DFT results

Task: estimate the PBE result for the (111) surface plane of cubic magnesium stannide (t_film = 11.8 Å).
Answer: specific surface energy 0.44 J/m²

Q: What does PBEsol give for the (001) surface plane of HfSe2 (hafnium diselenide) in P21/c (t_film = 16.2 Å)?
A: The specific surface energy is 0.72 J/m².

Q: What does r²SCAN+rVV10 give for the (111) surface plane of L12 Fe3Pd in Pm-3m (t_film = 6.4 Å) (remark: doubtful: it includes the strain energy of another functional's geometry)?
A: The specific surface energy is 2.28 J/m².

Task: estimate the PET-MAD-S 1.6 (machine-learned potential) result for the (11-20) surface plane of Li4CdP2 in R-3m (t_film = 8.7 Å).
Answer: specific surface energy 0.56 J/m²